Simulation summary

formula	space group	functional	result
Co$_3$NiN (cobalt nickel nitride)	Pm$\bar{3}$m	DFT-r2SCAN	Co-site V$_{zz}$ -0.64 ×10²¹ V/m²; quadrupole asymmetry parameter for cobalt 0.00; modulus of the cobalt nuclear quadrupole coupling e²Qq/h 6.50 MHz; highest nuclear quadrupole resonance frequency of cobalt 1.39 MHz; Ni-site V$_{zz}$ 0.00 ×10²¹ V/m²; N-site V$_{zz}$ 0.00 ×10²¹ V/m²
La2MnVO6	P21/c	r2SCAN+U	La-site V$_{zz}$ -11.9 ×10²¹ V/m²; quadrupole asymmetry parameter for lanthanum 0.21; modulus of the lanthanum nuclear quadrupole coupling e²Qq/h 59.1 MHz; highest nuclear quadrupole resonance frequency of lanthanum 12.6 MHz; Mn-site V$_{zz}$ 1.45 ×10²¹ V/m²; quadrupole asymmetry parameter for manganese 0.05
Y8Zn2In	C2/m	DFT-r2SCAN	Zn-site V$_{zz}$ 0.47 ×10²¹ V/m²; quadrupole asymmetry parameter for zinc 0.98; modulus of the zinc nuclear quadrupole coupling e²Qq/h 1.38 MHz; highest nuclear quadrupole resonance frequency of zinc 0.366 MHz; In-site V$_{zz}$ -5.73 ×10²¹ V/m²; quadrupole asymmetry parameter for indium 0.23
Ni$_8$Al$_2$P (nickel aluminum phosphide)	Immm	DFT-r2SCAN	Al-site V$_{zz}$ -0.74 ×10²¹ V/m²; quadrupole asymmetry parameter for aluminum 0.09; modulus of the aluminum nuclear quadrupole coupling e²Qq/h 2.64 MHz; highest nuclear quadrupole resonance frequency of aluminum 0.790 MHz; P-site V$_{zz}$ 5.42 ×10²¹ V/m²; quadrupole asymmetry parameter for phosphorus 0.15
Zr$_3$NbAl$_2$C$_2$ (zirconium niobium aluminum carbide)	P3m1	DFT-r2SCAN	Nb-site V$_{zz}$ -0.55 ×10²¹ V/m²; quadrupole asymmetry parameter for niobium 0.00; modulus of the niobium nuclear quadrupole coupling e²Qq/h 4.24 MHz; highest nuclear quadrupole resonance frequency of niobium 0.706 MHz
ScInWO$_6$ (scandium indium tungsten oxide)	P$\bar{3}$1c	DFT-r2SCAN	Sc-site V$_{zz}$ 2.03 ×10²¹ V/m²; quadrupole asymmetry parameter for scandium 0.00; modulus of the scandium nuclear quadrupole coupling e²Qq/h 10.8 MHz; highest nuclear quadrupole resonance frequency of scandium 2.32 MHz; In-site V$_{zz}$ 0.89 ×10²¹ V/m²; quadrupole asymmetry parameter for indium 0.00
cubic Cr$_3$B$_7$O$_{13}$Cl boracite	-	r2SCAN+U	Cr-site V$_{zz}$ -3.15 ×10²¹ V/m²; quadrupole asymmetry parameter for chromium 0.00; modulus of the chromium nuclear quadrupole coupling e²Qq/h 11.4 MHz; highest nuclear quadrupole resonance frequency of chromium 5.71 MHz; Cl-site V$_{zz}$ 0.045 ×10²¹ V/m²; quadrupole asymmetry parameter for chlorine 0.00
RbNaTcF$_6$ (rubidium sodium technetium fluoride)	P$\bar{3}$1c	DFT-r2SCAN	F-site V$_{zz}$ 10.3 ×10²¹ V/m²; quadrupole asymmetry parameter for fluorine 0.08